Computed values

According to PBEsol+D3(BJ), indium monophosphide (InP) (space group No. 123) (remark: doubtful) has a D(E) averaged from about 0.2 eV below to about 0.2 eV above EF of 0.474 states/eV per atom and a Fermi velocity averaged over the Fermi surface of 10.72 10⁵ m/s.
According to WC, rocksalt indium monoarsenide (-1.6% strain applied along the [110] axis) has a D(E) averaged from about 0.2 eV below to about 0.2 eV above EF of 0.553 states/eV per atom and a Fermi velocity averaged over the Fermi surface of 8.485 10⁵ m/s.
At the MACE-MPA-0 (machine-learned potential) level, InI (space group Cmcm) (remark: without LO-TO splitting) shows a top zone-centre optical mode of 76 cm^-1.
At the PBEsol level, NiAl2 (space group No. 139) ((001) plane strained biaxially by -0.5%) shows an out-of-plane strain ε⊥ for the (001) orientation of 0.680 %.
According to PET-OMAD-S (machine-learned potential), Sn2PbSeTe2 (space group P-3m1) has an isotropic shear modulus μ (Hill approximation) of 23.24 GPa, an E_Hill of 59.33 GPa, a C11 of 74.48 GPa, a C12 of 23.67 GPa, a C13 of 35.77 GPa and a C33 of 58.28 GPa.
At the PBE level, CePtIn (space group No. 189) shows a D(E) averaged from about 0.2 eV below to about 0.2 eV above EF of 1.323 states/eV per atom.
At the PET-OMAD-S (machine-learned potential) level, Pb2CGe (space group No. 156) shows a bulk modulus B0 of 51 GPa.
At the PET-OMat-S (machine-learned potential) level, In2GaAlSb4 (space group No. 160) shows an isotropic shear modulus μ (Hill approximation) of 21.16 GPa, an E_Hill of 54.28 GPa, a C11 of 74.28 GPa, a C12 of 28.11 GPa, a C13 of 22.60 GPa and a C33 of 79.25 GPa.
At the PBE level, KLaRu2O6 (space group No. 123) (+2.4% strain applied along the [001] axis) (remark: doubtful) shows a net spin moment of 0.25 μ_B/atom.
According to LDA, trigonal elemental selenium (remark: doubtful: it includes the strain energy of another functional's geometry) has a total energy with respect to the C2/m structure of -71.04 meV/atom.
According to LDA, ZrTiO4 (space group I-4m2) (-1% biaxial strain in the (001) plane) has an E(ε) − E(0) of 2.264 meV/atom and a mean biaxial stress (tension positive) of -2.766 GPa.
At the PBEsol level, orthorhombic tridymite (silicon(IV) oxide) (space group No. 20) (-1.5% strain applied along the [010] axis) shows an E(ε) − E(0) of 0.725 meV/atom and a uniaxial stress (tension positive) of -0.824 GPa.
At the PBE level, YIn3N4 (space group No. 65) shows a volume per atom of 13.5 A^3/atom.
According to PET-OMAD-S (machine-learned potential), MgLiSn (space group No. 216) (+2% strain applied along the [111] axis) has a volume per atom of 21.6 A^3/atom.
At the revPBE level, aluminum orthotantalate (AlTaO4) (space group No. 13) (remark: doubtful: it includes the strain energy of another functional's geometry) shows an enthalpy of formation of -2.68 eV/atom.
According to PBE0@PBE, Ga2Al3P3As2 (space group Cm) (-4.5% biaxial strain in the (100) plane, other dimensions held) has a calculated bandgap of 2.30 eV.
At the PBE level, monoclinic hafnium(IV) oxide (space group No. 14) ((001) plane strained biaxially by +1.5%) (remark: doubtful) shows an E(ε) − E(0) of 6.204 meV/atom.
According to PBE, ZrPdSi2 (space group No. 123) has a D_calc of 6.623 g/cm3, a mean nearest-neighbour distance of 2.780 angstrom, a cell length a of 4.143 angstrom, a cell parameter along the c axis of 3.708 angstrom and an average distance from the Pd site to its 12 nearest neighbors of 2.830 angstrom.
According to PET-OMat-S (machine-learned potential), strontium manganese trioxide (SrMnO3) (space group No. 194) has a volume per atom of 13.0 A^3/atom.
At the LDA level, ThFe2 (space group No. 227) shows a net spin moment of 1.02 μ_B/atom.
At the PBEsol level, GeSi3C3Sn (space group C2) (remark: doubtful: the gap is so narrow that the bands may be inverted) shows a hole conductivity effective mass (directional harmonic mean) of 0.551 m_0.
According to PBEsol, Cs2AgTiF6 (space group No. 225) has a volume per atom of 17.2 A^3/atom.
According to MS2, W3O8 (space group No. 65) has a D(E) averaged from about 0.4 eV below to about 0.4 eV above EF of 0.328 states/eV per atom.
According to PBE, NbMoCu3Al3 (space group No. 6) has a volume per atom of 14.5 A^3/atom.